Simulation summary

## Nb2Rh2GaBi in I-42d
r2SCAN shifted to the HSE06 gap results
ordinary refractive index at 589 nm: 6.43
refractive index nc at 589 nm: 5.92

## TiOF in P2/m, #10
r2SCAN+U shifted to the HSE06 gap results
refractive index nc at 589 nm: 2.13
RI at 589 nm (along a): 3.25
refractive index nb at 589 nm: 3.97